BEEF-vdW predicts that Fr₂Ag₅AuS₄ in C2/m (remark: doubtful: the cell and its end members may not have kept one structure) has an enthalpy of mixing ΔH_mix from the P3̄m1 end members FrAg₃S₂ and FrAu₃S₂ of -3.993 meV/atom.